Computed values

Q: What does r2SCAN give for the (11-20) FeNiPdPt surface [R3m] (4.0 Å film)?
A: The surface energy γ is 1.98 J/m2.

Q: What does DD-r²SCANH give for BaHAt [P4/nmm]?
A: The calculated maximum gap around the Fermi energy is 4.324 eV and the calculated energy separation between the highest filled and lowest empty states is 4.324 eV.

Q: What does OFR2 give for CoRe2O8 [P-3m1]?
A: The calculated E_gap is 0.00 eV.

Q: What does LDA give for the (001) ordered Sn0.5Ge0.5 surface [Pmma] (18.5 Å film, hydrogen-capped)?
A: The DOS within ~0.2 eV of E_F is 0.046 states/eV per atom and the surface energy referenced to the bulk and molecular H2 is 0.519 J/m2.

Q: What does HSE06 give for a (10-10) slab of As2SSc3 (about 10 Å thick ({211} on the underlying cubic axes), with Bi for the outermost Sc)?
A: The calculated E_gap is 0.00 eV.

Task: estimate the HSE06 result for CaGe2Zn3 [C2/m].
Answer: calculated E_gap 0.00 eV

Q: What does HSE06 give for a neutral Pt-on-Zr antisite in Zr2PtPdGa2 [P-6m2] (36-atom cell)?
A: The DOS within ~0.4 eV of E_F is 0.458 states/eV per atom.

Task: estimate the PBEsol result for molybdenum-site ruthenium (Ru_Mo) in Al3MoN6W2 [P3m1] (1 in 4) (remark: doubtful: the cells may differ in a second way, such as a distortion that only some of them made, so their differences needn't come from the stated change).
Answer: DOS within ~0.4 eV of E_F 0.350 states/eV per atom, net spin magnetization integrated over the cell 0.000 Bohr magnetons and maximum local spin moment 0.000 Bohr magnetons

Q: What does AM05 give for a neutral interstitial hydrogen atom (H_i) in Cs2Ge2Hg3S8 [P-1] (30-atom cell, from the pure elements) (remark: doubtful: it includes the strain energy of another functional's geometry)?
A: The E_f is 1.25 eV.

Task: estimate the MACE-MPA-0 (machine-learned potential) result for Ag2As2Si [I-42d] (remark: without LO-TO splitting).
Answer: maximum zone-center phonon frequency (no LO-TO splitting) 386 cm⁻¹

Task: estimate the r2SCAN result for a (001) slab of AuCu8Ni2 (about 11 Å thick (on the ordered crystal's own axes), with Ag for the outermost Cu).
Answer: DOS within ~0.2 eV of E_F 0.429 states/eV per atom

Q: What does r²SCAN+D3(BJ) give for indium-site mercury (Hg_In) (site 3 of 6) in a sheet of Ga2In6Se7Te (1 in 12)?
A: The net spin magnetization integrated over the cell is 1 Bohr magnetons and the maximum local spin moment is 0.091 Bohr magnetons.

Q: What does LAK give for the (100) MgPb2Se5Sn2 surface [Imm2] (8.3 Å film) (remark: doubtful: it includes the strain energy of another functional's geometry)?
A: The surface energy γ is 0.17 J/m2.

Task: estimate the PBEsol result for As2In6NSb3 [Cm].
Answer: calculated E_gap 0.00 eV

Task: estimate the PBEsol+DMFT result for the (101) Fe2NdSi2 surface [I4/mmm] (3.7 Å film).
Answer: largest lasting magnetic moment of any d shell in the paramagnetic regime 0.933 Bohr magnetons, maximum instantaneous local moment of a d shell 1.924 Bohr magnetons and quasiparticle mass renormalization 2.198

Task: estimate the HSE06 result for the (010) Ba5S6Sn surface [C2/m] (19.9 Å film).
Answer: average nearest-neighbor distance 3.004 angstrom, height difference between the highest and lowest nuclei in the film 17.73 angstrom and shortest nearest-neighbor distance 2.664 angstrom